orthorhombic AuAsSn2O6 [Pmm2, orthorhombic]; PBE; density ρ 7.354 g/cm3; mean nearest-neighbor separation 2.055 angstrom; lattice parameter a 3.984 angstrom; b 8.439 angstrom; cell length c 4.066 angstrom; mean bond length between the As site and its 2 nearest neighbours 1.889 angstrom
orthorhombic RhCo7 [Amm2, orthorhombic]; PBEsol; density ρ 9.879 g/cm3; mean nearest-neighbor separation 2.426 angstrom; lattice parameter a 2.511 angstrom; b 8.026 angstrom; cell length c 8.598 angstrom; mean bond length between the Co site and its 12 nearest neighbours 2.479 angstrom
trigonal Ga4Se3S [P3m1, trigonal], P3m1 configuration, 0% heteroatomic pairs; PBE+D3(BJ); density ρ 4.812 g/cm3; mean nearest-neighbor separation 2.436 angstrom; lattice parameter a 3.728 angstrom; cell length c 31.42 angstrom
CuZnO2 [P4/nmm]; PBEsol; density ρ 5.311 g/cm3; mean nearest-neighbor separation 1.961 angstrom; lattice parameter a 3.865 angstrom; cell length c 6.739 angstrom; mean bond length between the Cu site and its 4 nearest neighbours 1.943 angstrom
orthorhombic Sn4CGe3 [Amm2, orthorhombic]; PBEsol; density ρ 5.838 g/cm3; mean nearest-neighbor separation 2.429 angstrom; lattice parameter a 4.125 angstrom; b 8.295 angstrom; cell length c 11.71 angstrom; mean radius of the first coordination shell around the tin site 2.446 angstrom
Nb3IrSi4 [Pm]; PBEsol; density ρ 8.208 g/cm3; mean nearest-neighbor separation 2.485 angstrom; lattice parameter a 4.894 angstrom; b 3.818 angstrom; cell length c 6.325 angstrom; conventional unit-cell parameter β 93.05 deg
orthorhombic Sn4Ge3C3 [Imm2, orthorhombic]; PBE; density ρ 5.786 g/cm3; mean nearest-neighbor separation 2.229 angstrom; lattice parameter a 3.460 angstrom; b 3.493 angstrom; cell length c 34.62 angstrom; mean bond length between the C site and its 4 nearest neighbours 2.151 angstrom
tetragonal Bi2GaAl [P4/mmm, tetragonal]; PBE; density ρ 8.264 g/cm3; mean nearest-neighbor separation 3.246 angstrom; lattice parameter a 4.990 angstrom; cell length c 4.154 angstrom; mean bond length between the Al site and its 12 nearest neighbours 3.340 angstrom
V2Se5 [I4/mmm]; PBEsol; density ρ 3.532 g/cm3; mean nearest-neighbor separation 2.301 angstrom; lattice parameter a 6.381 angstrom; cell length c 11.47 angstrom; mean bond length between the Se site and its 2 nearest neighbours 2.321 angstrom
AuCu3-type In3Sc [Pm-3m, cubic]; PBE; density ρ 6.990 g/cm3; mean nearest-neighbor separation 3.198 angstrom; lattice parameter a 4.523 angstrom; mean bond length between the In site and its 12 nearest neighbours 3.198 angstrom; vs experimental value: a = 4.477 Å (Cu3Au type)
tetragonal PdPtSi2 [P4/mmm, tetragonal]; PBE; density ρ 10.23 g/cm3; mean nearest-neighbor separation 2.657 angstrom; lattice parameter a 3.092 angstrom; cell length c 6.071 angstrom; mean bond length between the Si site and its 12 nearest neighbours 2.796 angstrom
orthorhombic Cd2Co [Fddd, orthorhombic]; PBEsol; density ρ 9.251 g/cm3; mean nearest-neighbor separation 2.621 angstrom; lattice parameter a 5.160 angstrom; b 8.822 angstrom; cell length c 17.90 angstrom; mean bond length between the Cd site and its 4 nearest neighbours 2.671 angstrom
rhombohedral Hg4Cd3S4Se3 [R3m, rhombohedral]; PBEsol; density ρ 6.693 g/cm3; mean nearest-neighbor separation 2.562 angstrom; lattice parameter a 4.224 angstrom; cell length c 72.49 angstrom; mean bond length between the Hg site and its 4 nearest neighbours 2.593 angstrom
rhombohedral SnCdAs2 [R3m, rhombohedral]; PBE+D3(BJ); density ρ 5.586 g/cm3; mean nearest-neighbor separation 2.608 angstrom; lattice parameter a 4.333 angstrom; cell length c 20.89 angstrom; mean bond length between the Cd site and its 3 nearest neighbours 2.569 angstrom; vs experimental value: SnCdAs2 (chalcopyrite, I-42d): density = 5.716 g/cm³ (298 K, X-ray)
hexagonal MoWN2 [P-6m2, hexagonal]; r2SCAN; density ρ 12.64 g/cm3; mean nearest-neighbor separation 2.156 angstrom; lattice parameter a 2.848 angstrom; cell length c 23.03 angstrom
tetragonal WPbBa2O6 [I4/m, tetragonal]; PBEsol; density ρ 7.993 g/cm3; mean nearest-neighbor separation 2.138 angstrom; lattice parameter a 6.008 angstrom; cell length c 8.768 angstrom; mean bond length between the Pb site and its 6 nearest neighbours 2.462 angstrom